Simulation summary

| crystal | case | method | remark | quadrupole coupling C_Q of ¹¹⁵In [MHz] | field-gradient asymmetry η |
|---|---|---|---|---|---|
| non-crystalline In–Ga–Zn oxide with [In]:[Ga]:[Zn] = 2:1:1 | In atom (bonded to 5 O; 3.52 Å from the defect) at an O vacancy holding two H (charge 0; as two H on metals; the missing O was bonded to 4 In; nearest metals In at 1.9 Å, In at 2.4 Å, In at 2.6 Å, In at 3.5 Å and In at 3.6 Å) | r2SCAN | such values missed their lab check, which had only other elements; a learned potential made the glass; includes a lasting rearrangement of the glass | 184 | 0.52 |